{"compound": "indium tellurate", "space_group": "#150", "method": "r2SCAN", "magnetization M [μ_B/atom]": 0.00}
{"compound": "bilayer black phosphorus", "method": "r2SCAN+rVV10", "remark": "this method failed a lab check: normal stiffness", "out-of-plane interlayer force constant per unit area [GPa/nm]": 81.5}
{"compound": "LuIr₃Ga₂", "space_group": "#191", "method": "PBEsol", "K0 [GPa]": 201}
{"compound": "ZnS(110) contacted by Ti₂AlN", "method": "r2SCAN with HSE06 band edges", "remark": "this method failed a lab check: a barrier's change between two contacts on one III–V crystal; this method failed a lab check: a barrier's change between two nitrides or other such compounds on Si or Ge", "n-type barrier height [eV]": 0.974, "p-type barrier height [eV]": 2.38}
{"compound": "Pt(111)/WSe₂(0001)", "method": "r2SCAN+rVV10", "remark": "this method failed a lab check: work of separation", "interfacial work of separation [J/m2]": 1.04}
{"compound": "4H SiC(112̄0)/B₆O(011̄2) interface", "method": "r2SCAN+rVV10 with HSE06 band edges", "valence band offset Ev(SiC) − Ev(B₆O) [eV]": -0.0481, "conduction band offset Ec(SiC) − Ec(B₆O) [eV]": 0.290}
{"compound": "Hf(0001)/PtSn(101̄0)", "method": "r2SCAN+rVV10", "interfacial work of separation [J/m2]": 3.22, "shortest film–substrate distance [angstrom]": 2.68, "contact potential difference [eV]": 0.161}
{"compound": "Fm-3m BaO(100) on P-3m1 Cs2PtC2(11-20)", "method": "r2SCAN+rVV10", "interfacial work of separation [J/m2]": 0.432, "shortest film–substrate distance [angstrom]": 3.07, "interface dipole Δ [eV]": 0.163}